Within r²SCAN, VHf2Se6 (vanadium hafnium selenide) (space group P-31m) is found to have a computed E_gap of 0.00 eV.
Within CHGNet 0.3.0 (machine-learned potential), Pb2ZnWO6 (lead zinc tungsten oxide) (space group Fm-3m) is found to have a cell volume per atom of 13.4 Å³/atom.
Within GGA-PBEsol, CuPt-ordered InAs0.5Sb0.5 (space group R3m) is found to have a cell volume per atom of 31.4 Å³/atom.
Within GGA-PBEsol, Cu2CdSiS3Se (space group Cm) is found to have a hole conductivity effective mass (directional harmonic mean) of 0.410 m_0, a Voigt–Reuss–Hill shear modulus of 28.84 GPa, a modulus of elasticity (Hill average) of 77.34 GPa, a Hill-averaged Poisson ratio of 0.341 and an aggregate compressional wave velocity VP of 5.038 km s⁻¹.
Within r²SCAN, Tl3SeO4F (space group I4/mcm) (+1.2% uniaxial strain along [001]) is found to have a hole conductivity effective mass (directional harmonic mean) of 0.868 m_0, an energy relative to the unstrained structure of 0.178 meV/atom and a σ_uniaxial (tensile > 0) of 0.344 GPa.
Within GGA-PBEsol, Sn2ZnS2Se (space group Cmc2_1) is found to have a cell volume per atom of 26.6 Å³/atom.
the U-Sn compound USn (space group Pm-3m) was studied in WC, where its electronic DOS in a window of about ±0.2 eV centered on the Fermi energy equals 2.554 states/eV per atom, its average band velocity magnitude at EF equals 1.515 10⁵ m/s, its spin polarization near the Fermi level equals 67.56 % and its highest spin magnetic moment among all atomic sites equals 2.426 μB.
Within MACE-MPA-0 (machine-learned potential), Sn3Ge12Pb (space group P3m1) is found to have a softest optical mode frequency at q = 0 (negative if unstable) of 22.71 cm⁻¹.
PbMoO4 (lead molybdenum oxide) (space group I4_1/amd) was studied in HSE, where its computed E_gap equals 4.17 eV.
Hf4BP3 (space group Pm-3m) was studied in SevenNet-0 (machine-learned potential), where its aggregate compressional wave velocity VP equals 4.464 km s⁻¹, its transverse elastic wave velocity in the polycrystal equals 2.214 km s⁻¹ and its θD from elastic constants equals 287.9 K.
Within HSE12, Rb2KCu3Bi2 (space group R-3m) (on the lattice of Rb2KCu3Sb2) is found to have a computed min. direct gap of 1.995 eV and an optical transition energy (median) of 3.699 eV.
InB2N3 (space group P6_3/m) (at 2 GPa) was studied in HSE, where its conduction-band effective mass equals 0.29 m_0.